Calculated properties

- a-InZnO (In:Zn = 1:2), O atom (neighbours Zn at 1.93 Å (which has 4 O), Zn at 2.01 Å (5 O), Zn at 2.10 Å (4 O), In at 2.14 Å (5 O); 2.03 Å from the defect) at an O vacancy (charge +2; the missing O was bonded to 2 In and 2 Zn; nearest metals In at 2.4 Å, In at 2.4 Å, Zn at 2.5 Å, Zn at 2.5 Å and Zn at 2.8 Å): r2SCAN ΔSCF (remark: not checked against measurements; a learned potential made the glass; includes a lasting rearrangement of the glass; without the cell's charged background, about 0.2 eV higher per unit of positive charge) core-level O 1s binding-energy shift (relative to its element's mean in the defect-free film) 0.56 eV
- a free-standing (001) film of 6 cation layers cut from monoclinic (P21/c) Hf0.5Zr0.5O2, Hf and Zr in alternate planes, 2×1 cell, bare, doped with 1 Be for Hf and 1 O vacancy per 53 Å² cell, dopants in the middle layers: one-shot HSE06 on r2SCAN+rVV10 orbitals and geometries (remark: not checked against measurements) solution energy (taking up wurtzite BeO and giving off monoclinic HfO2) 2.354 eV per Be
- the gas-phase protolysis SiBr2F2 + HF → SiBrF3 + HBr: transition-state theory with Eckart tunneling on r2SCAN-D4//ωB97X-D3(BJ) (remark: the same calculation in ωB97M-V missed its lab check on rates) log10 of the rate constant in cm³ molecule⁻¹ s⁻¹ (100 °C, high-pressure limit) -25.9, log10 of the rate constant in cm³ molecule⁻¹ s⁻¹ (200 °C, high-pressure limit) -23.2, log10 of the rate constant in cm³ molecule⁻¹ s⁻¹ (300 °C, high-pressure limit) -21.4, log10 of the rate constant in cm³ molecule⁻¹ s⁻¹ (400 °C, high-pressure limit) -20.1
- bare (100)-oriented MgO surface, ordered monolayer of the phosphonic acid C4H11O3P (R-PO(OH)2 → RPO3H* + H*, R = butyl, H* on a surface anion), 1-molecule cell, 3.79 molecules/nm²: rev-vdW-DF2 (remark: this kind of calculation missed its lab check) monolayer thickness (from the uncoated surface's top atom to the molecules', not counting H) 6.2 Å
- a-GaZnO (Ga:Zn = 5:1), Ga atom (bonded to 4 O; 2.73 Å from the defect) at an O vacancy (charge +2; the missing O was bonded to 3 Ga; nearest metals Ga at 2.6 Å, Ga at 2.7 Å, Ga at 2.8 Å, Ga at 3.0 Å and Ga at 3.4 Å): r²SCAN (remark: such values missed their lab check; a learned potential made the glass) quadrupole coupling C_Q of ⁷¹Ga -19.4 MHz, field-gradient asymmetry η 0.63
- the aqueous cleavage of the Si-O bond of SiH2(OSiH3)-OSiH3 (a cluster model of hydrogen silsesquioxane) by F⁻, 3 further explicit waters, etchant at 1 mol/L, associative path: ωB97M-V/SMD//B3LYP-D4 (remark: this method missed its lab check; no saddle was found, so a constrained structure stands in for it) electronic energy of the first transition state relative to the separated reactants (Si-F forms) -16.1 kJ/mol, electronic energy of the second transition state relative to the separated reactants (Si-O breaks) 0.3 kJ/mol
- Ti$_{2}$AlC (titanium aluminum carbide) in P6$_{3}$/mmc, No. 194, substitutional Ge on the Ti site: RPBE on r2SCAN geometries (remark: not checked against measurements) solution energy (against bulk Ge and bulk Ti) 3.67 eV
- gas-phase dissociation SbCl3(PMe3) → SbCl2(PMe3) + Cl: CCSD(T)//ωB97X-D3(BJ) (remark: not checked against measurements) bond dissociation energy at 0 K 3.29 eV
- a-InGaO (In:Ga = 1:2), O atom (bonded to 1 In and 2 Ga; 2.45 Å from the defect) at interstitial H (charge -1; as H on metal; nearest metals Ga at 1.6 Å, Ga at 2.0 Å, Ga at 2.9 Å, Ga at 3.0 Å and In at 3.1 Å): r²SCAN (remark: not checked against measurements; a learned potential made the glass; usually not the lowest form at this charge; without the cell's charged background, about 0.2 eV higher per unit of positive charge; with the core hole its sign may differ) initial-state O 1s binding-energy shift (relative to its element's mean in the defect-free film) -0.14 eV, initial-state O 1s binding-energy shift (relative to the same atom without the defect) -0.30 eV
- Mg_Mo substitutional defect at the coincidence-site interface of tetragonal-phase MoSi$_{2}$(110) and Ti-terminated TiN(111), substituting on the most compressed Mo site, one solute atom per 0.71 nm², matched at 4:9 surface cells, rotated by 0.1°, TiN strained by 0.9% and 0.6%: r²SCAN (remark: not checked against measurements; an idealized interface, with no sites tried inside the TiN) segregation energy from a substitutional site in bulk MoSi2 (negative if bound) 0.05 eV
- clean monoclinic ZrO$_{2}$($\bar{1}$11) slab, F atom (bonded to C, and to Zr of the surface; one of 2 alike) of intact adsorbed octafluorocyclobutane, adsorption density 0.75 nm⁻²: HSE06 ΔSCF on r2SCAN+rVV10 geometries (remark: not checked against measurements) core-level F 1s binding-energy shift (relative to F bonded to C in gaseous C4F8) -0.57 eV
- O$_{2}$ on fluorinated wurtzite ZnO(0001) (5.6 bridging F/nm²), coverage 0.92 × 10¹⁴ cm⁻², molecular state: r2SCAN+rVV10 (remark: the slab has an unscreened polarization field) net Bader charge on the adsorbate -0.02 e, vacuum level shift on adsorption -0.14 eV, magnitude of the adsorbate's Hirshfeld spin moment 1.94 μB